Task: estimate the HSE06-D3(BJ)//r²SCAN+rVV10 result for the reaction [C4H9S]* + Hf(NMe2)4 → NMe2* + [C4H9S]Hf(NMe2)3 (Hf(NMe2)4 = tetrakis(dimethylamido)hafnium) at a full inhibitor layer of butanethiol (bound by BuSH + OH* → C4H9S* + H2O; 3.0 per nm²) on hydroxylated m-ZrO2(-111) surface (4.5 bridging OH/nm²) (1.33 nm² periodic slab model) (remark: not checked against measurements; in the adsorbed product the ligand only bridges to the surface).
Answer: ΔEr for forming the adsorbed products from the non-interacting reactants -0.73 eV

Q: What does r²SCAN give for the substitutional-interstitial Ru-C pair (Ru on the Cu site) in Cu [#225] (108-site cell, d_pair = 1.84 Å, 4 host neighbors in common, CN(C–Cu) = 5)?
A: The change in total relaxation volume on association of the two defects is 0.4 Å3, the greatest distance moved by a host atom is 0.15 angstrom, the Bader charge on Ru is 0.00 e, the d_min(Ru-Cu) is 2.53 angstrom, the offset Δr(Ru) from the lattice site is 0.09 angstrom and the Bader charge on C is -0.86 e.